When the aqueous cleavage of the Si-N bond of Si(NHSiH3)3-NH2 (a cluster model of silicon nitride) by two HF (3 further explicit waters, etchant at 1 mol/L, its parts already together, associative path) is calculated with r²SCAN-D4/SMD//B3LYP-D4 (remark: this method missed its lab check; ωB97M-V's Si-N barriers are far below those from measured etch rates), the largest free energy barrier at 25 °C measured from the reactants or any preceding minimum is 28.0 kJ mol⁻¹ and the log10 of the reaction rate per bond in 1/s from the Eyring equation at 25 °C with the preassociated etchant complex at 1 M is 7.9. When a defect pair of Ge on the Al site and Mg on the Al site in 2H-AlN (charge +1, spin 1/2, about Cs symmetry, nucleus: N with 3 Al at 1.91 Å and 1 Mg at 2.20 Å, with the most spin) is calculated with PBEsol on HSE06 geometries, the isotropic ¹⁴N hfcc is 8.42 MHz, the nitrogen-14 anisotropic hyperfine parameter (A∥ − a)/2 is 17.7 MHz, the ¹⁴N nuclear quadrupole coupling constant is 2.78 MHz and the net spin within the atom's Voronoi cell is 0.381 electrons. When the reaction Ru(hfac)2(CO)2(g) + 11 Zn(C2H5)2(g) → Ru(s) + 11 Zn(g) + 25 C2H4(g) + 6 CO(g) + 12 HF(g) (hfac: hexafluoroacetylacetonate) is calculated with optB88-vdW//rev-vdW-DF2 (remark: this method missed its lab check, putting depositions too far uphill), the ΔE_rxn (electronic) is 22.31 eV, the ΔrG at 200 °C, pi = 1 bar for every gas is -7.69 eV, the ΔrG at 300 °C, pi = 1 bar for every gas is -13.47 eV and the ΔrG at 400 °C, pi = 1 bar for every gas is -19.20 eV. When a C atom (in C9H21O3Ti; bonded to 3 H and C; one of 6 alike) of the adsorbed product of the step O-H* + Ti(OiPr)4 → O-Ti(OiPr)3* + iPrOH on hydroxylated β-Ga₂O₃(010) (5.8 terminal OH/nm², 5.8 bridging OH/nm²) (0.73 nm⁻² coverage) is calculated with r²SCAN on r²SCAN+rVV10 geometries (remark: the product may have lower forms), the ground-state QTAIM charge of C is -0.02 e, the q_Bader(C) with the core hole (hole charge included) is -1.10 e, the screening electrons gained by the adsorbate with the core hole (Bader count, which overstates charge transfer) is 0.13 and the max–min spread in initial-state C 1s chemical shifts among like atoms is 0.62 eV.